Computed values

Q: What does r2SCAN+rVV10 give for MoCl5 adsorbed on a full inhibitor layer of pentanenitrile (bound by BuCN → C5H8N* + ½ H2; 2.6 per nm²), less one molecule per cell, on bare Mo(110) (1.54 nm² cell)?
A: The shortest Cl–Mo distance between the molecule and the surface (Cl in the molecule, Mo in the surface) is 2.52 Å, the interatomic distance of the closest molecule–surface molybdenum–molybdenum pair is 2.62 Å, the precursor Mo height above the top non-hydrogen atom of the undisturbed layer is -0.9 Å and the Bader charge of the adsorbate is -1.91 e.